[r²SCAN with spin–orbit coupling] tetragonal perovskite strontium tantalum oxynitride, hole carriers (remark: The undoped crystal's own electrons and holes change the coefficient by 10 μV/K or more up to 10¹⁸ per cm³ at 900 K, and the second set's often at heavier doping and lower temperature too. Those values hang on the gap, and on giving electrons and holes the same relaxation time. r2SCAN usually makes a gap too narrow. HSE06 gives these bands a gap of 1.94 eV): maximum S²σ/τ at room temperature for abs(S) ≥ 100 μV/K = 12 ×10¹⁰ W/(m K² s)
[r2SCAN] Y2Zr2O7 (Fd-3m): frequency of the strongest Raman-active phonon = 302 cm-1, percent of the area under the Raman spectrum due to the strongest band = 55, Raman efficiency (strongest line) = 250 ×10⁻⁹ per cm per sr, Raman efficiency (total) = 450 ×10⁻⁹ per cm per sr, mean ε_∞ = 4.37
[r2SCAN] Zn2SiS4 (I-42m) (remark: signs depend on the cell's orientation): ionic Pockels tensor component r41^ion = -0.80 pm/V, ionic Pockels tensor component r63^ion = -0.52 pm/V
[r²SCAN+rVV10 and r²SCAN] BaGeSe2 (Pmc21) (remark: signs depend on the cell's orientation): piezoelectric stress coefficient e15 = -0.29 C/m2, piezoelectric stress coefficient e24 = -0.09 C/m2, piezoelectric stress coefficient e31 = -0.09 C/m2, piezoelectric stress coefficient e32 = -0.15 C/m2, piezoelectric stress coefficient e33 = -0.13 C/m2
[HSE06 with spin–orbit coupling] RbZn4(BO3)3 (P2/c), hole carriers: Seebeck coefficient at 600 K and a carrier concentration of 1e+18 cm⁻³ = 775 uV/K, Seebeck coefficient at 600 K and a carrier concentration of 1e+19 cm⁻³ = 576 uV/K, Seebeck coefficient at 600 K and a carrier concentration of 1e+20 cm⁻³ = 378 uV/K, Seebeck coefficient at 600 K and a carrier concentration of 1e+21 cm⁻³ = 174 uV/K
[r2SCAN] SrMg5P4 (P-3m1), at 300 kelvin: median mean free path of heat-carrying phonons = 12 nm, median group velocity of heat-carrying phonons = 3.5 km s⁻¹, median phonon scattering time for heat-carrying modes = 3.3 ps
[r2SCAN] CuAuAl2O4 (P-6m2): electron Fröhlich coupling constant = 0.722, stabilisation energy of the electron polaron = 57 meV, electron effective mass including polaronic renormalisation = 0.88 m_e, effective LO phonon energy ħω_LO = 79 meV
[r2SCAN] monetite (calcium hydrogen phosphate) (P1) (remark: signs depend on the cell's orientation): piezoelectric coefficient d21 = 0.1 pC/N, piezoelectric coefficient d22 = 0.4 pC/N, piezoelectric coefficient d23 = -0.5 pC/N, piezoelectric coefficient d24 = 4.5 pC/N, piezoelectric coefficient d25 = 0.3 pC/N, piezoelectric coefficient d26 = -1.0 pC/N
[r²SCAN+rVV10] ordered W0.75Mo0.25Se2 (P-6m2), at 600 kelvin: phonon frequency below which 50% of the heat is carried = 69 cm-1, phonon frequency below which 90% of the heat is carried = 113 cm-1
[HSE06 with spin–orbit coupling] Ag2CuPTe4 (I-4), hole carriers: Seebeck coefficient at room temperature and a carrier concentration of 1e+18 cm⁻³ = 321 uV/K, Seebeck coefficient at room temperature and a carrier concentration of 1e+19 cm⁻³ = 159 uV/K, Seebeck coefficient at room temperature and a carrier concentration of 1e+20 cm⁻³ = 79 uV/K, Seebeck coefficient at room temperature and a carrier concentration of 1e+21 cm⁻³ = 35 uV/K
[r²SCAN with spin–orbit coupling] Sr2YTaO6 (P21/c), holes (remark: The holes are so heavy that they may hop rather than move in bands, which the calculation assumes): Seebeck coefficient at 600 K and a carrier concentration of 1e+18 cm⁻³ = 863 uV/K, Seebeck coefficient at 600 K and a carrier concentration of 1e+19 cm⁻³ = 665 uV/K, Seebeck coefficient at 600 K and a carrier concentration of 1e+20 cm⁻³ = 466 uV/K, Seebeck coefficient at 600 K and a carrier concentration of 1e+21 cm⁻³ = 269 uV/K
[r²SCAN and r²SCAN+rVV10] SnGe3Se4 (Pm): largest linear electro-optic coefficient = 4.31 pm/V, maximum electro-optic figure of merit n³r = 208 pm/V, highest n³r normalized by the relative permittivity in the field direction = 9.90 pm/V
[r2SCAN] LaIr2 (Fd-3m): rms vibrational amplitude of lanthanum along a single axis at T = 298 K = 0.084 Å, rms vibrational amplitude of iridium along a single axis at T = 298 K = 0.073 Å
[PBEsol with spin–orbit coupling] Sc3Sb2Te (Immm): Drude plasma energy = 3.8 eV, root-mean-square Fermi velocity = 0.60 ×10⁶ m/s, Allen–Dynes logarithmically averaged phonon energy = 17 meV, coupling-weighted RMS phonon energy = 20 meV, λ⟨ω²⟩ = 85 meV², median phonon energy weighted by α²F(ω)/ω = 22 meV
[r²SCAN+rVV10] ordered W0.5Mo0.5Se2 (P-6m2): largest phonon frequency in the Brillouin zone = 355 cm-1, average phonon frequency = 197 cm-1, first-moment Debye temperature = 378 K, maximum phonon gap width Δω_max = 0 cm-1, ZPE = 36.7 meV per atom, specific heat capacity at constant volume c_V (T = 298 K) = 0.231 J/(g K)
[HSE06 with spin–orbit coupling] La2ScRhO6 (P21/c), holes: Seebeck coefficient at room temperature and a carrier concentration of 1e+18 cm⁻³ = 665 uV/K, Seebeck coefficient at room temperature and a carrier concentration of 1e+19 cm⁻³ = 468 uV/K, Seebeck coefficient at room temperature and a carrier concentration of 1e+20 cm⁻³ = 276 uV/K, Seebeck coefficient at room temperature and a carrier concentration of 1e+21 cm⁻³ = 122 uV/K